Ga-1212 (Cu2GaO7Sr2Y)
functional: r2SCAN
constant-volume specific heat (Cv, 298 K): 0.465 J/(g K)